L10 FeNi by r2SCAN → relative change in cell parameter a (%) for a relative volume change of 1% 0.37, percentage change in lattice constant c for a volume change of 1% 0.26